Calculated properties

[PBEsol ΔSCF on r2SCAN+rVV10 geometries] Ru(0001) with 1 ML of H in fcc sites, C atom (bonded to 3 H and N; one of 6 alike) of intact adsorbed Al(NMe2)3, coverage = 0.99/nm2 (remark: its lab check passed, but had no case like this; a bond of the surface opens): C 1s core-level binding energy relative to E_F (calibrated against one experimental peak) = 284.95 eV
[hybrid DFT (HSE06)] HfO2 [Pca21], Sc on Hf's site next to Ta on Hf's site, in its lowest form at each charge (remark: its two charges lie on unlike sites or axes; not checked against measurements): E(0/-1) - E_VBM = 4.83 eV, dε(0/-1)/dP, referenced to the VBM = 16 meV/GPa, d[E_C − ε(0/-1)]/dP = -7 meV/GPa
[r2SCAN-D4//ωB97X-D3(BJ)] the reactant complex of the gas-phase abstraction Co(tmeda)Cl2 + NH2 → Co(CH3N(CH3)CH2CHN(CH3)CH3)Cl2 + NH3, triplet; tmeda: tetramethylethylenediamine (remark: not checked against measurements; spin-contaminated): H − H(separated reactants) at 298 K = -83.6 kJ mol⁻¹
[rev-vdW-DF2] α-cristobalite SiO2(101) surface with 4.9 single silanol groups per nm², band of the bend of SH bonded to Hf (mixed with the torsion of OH bonded to Si; one mode per cell) at the reacting site after the step O-HfBr3* + H2S → O-HfBr2(SH)* + HBr (earlier: HfBr4 binds at O-H and loses Br as HBr), 1.6 nm² per periodic cell (remark: such values missed their lab check in r2SCAN+rVV10; the product may have lower forms): harmonic vibrational frequency = 598 cm^-1